Computed values

| compound | space group | system | functional | remark | formation enthalpy [eV] |
|---|---|---|---|---|---|
| InMg₇ | C2/m | neutral Mg-site vacancy (V_Mg) (next to 2 In and 10 Mg), In-rich case, periodic cell with 32 atoms | r²SCAN+SOC | doubtful: it includes the strain energy of another functional's geometry | 0.75 |
| In2GaSb3 | P21 | neutral In vacancy (site 2 of 2), 24-atom cell, from the pure elements | r²SCAN+D3(BJ) | doubtful: it includes the strain energy of another functional's geometry | 2.78 |
| BiInRbH | R3m | neutral H-site vacancy (V_H), 32-atom supercell, referenced to the pure elements | r²SCAN+D3(BJ) | - | 0.55 |
| Fe7CoB4 | Amm2 | neutral Co-on-Fe antisite (site 5 of 5), 36-atom cell, from the pure elements | AM05 | doubtful: it includes the strain energy of another functional's geometry | 0.15 |
| SnSi₂N₄ | Cc | neutral Li interstitial (Liᵢ), 28-atom supercell, referenced to the pure elements | r2SCAN meta-GGA | - | 1.61 |
| ZnFr₂Te₂ | C2/c | neutral Te-site vacancy (V_Te), 30-atom supercell, referenced to the pure elements | r2SCAN meta-GGA | - | 3.26 |
| Hf₄CaS₈ | R-3m | neutral S-site vacancy (V_S) (3-fold site), 26-atom supercell, referenced to the pure elements | SevenNet-l3i5 (machine-learned potential) | - | 4.06 |
| SnGe₇Te₈ | Pm | neutral Te-site vacancy (V_Te) (site 3 of 6), 32-atom supercell, referenced to the pure elements | r2SCAN meta-GGA | - | 1.91 |